{"formula": "As3TeS2", "sg": "P-3m1", "xc": "r2SCAN+D3(BJ)", "formation energy [eV per atom]": -0.05}
{"formula": "Zn4ScGaO7", "sg": "P6_3/mmc", "xc": "r2SCAN", "electron effective mass [electron masses]": 0.30}
{"formula": "VTiCN", "sg": "R3m", "xc": "PBEsol", "volume [Å³ per atom]": 9.1}
{"formula": "TaMoN", "sg": "P4/nmm", "xc": "PBEsol", "density of states within about 0.2 eV of the Fermi level [states/eV per atom]": 0.264, "shear modulus (Hill average) [GPa]": 184.2, "Young's modulus (Hill average) [GPa]": 465.6, "elastic constant C11 [GPa]": 592.5, "elastic constant C12 [GPa]": 237.4, "elastic constant C13 [GPa]": 184.7}